SrLa2Ag in No. 99; HSE03; density of states within about 0.2 eV of the Fermi level 1.096 states/eV per atom